Bi1 N1 O6 Se1 (C2/c); r2SCAN+rVV10; shear modulus G 18.6 GPa; modulus of elasticity 47.7 GPa; Poisson ratio 0.29; mass per unit volume 5.45 g cm⁻³; bulk modulus of elasticity 33.9 GPa; universal anisotropy index (5G_V/G_R + K_V/K_R − 6) 1.6
Au1 Co1 Ta1 (I4mm); r²SCAN; mean Co spin magnetic moment including the spin polarization it induces 0.90 Bohr magnetons